{"compound": "elementary step N(CH3)2* + * → CH3NCH2* + H* on Ru(0001)", "method": "r²SCAN+rVV10//rev-vdW-DF2", "remark": "the same calculation in rev-vdW-DF2 missed its lab check", "transition-state energy relative to the adsorbed reactant [eV]": 0.44}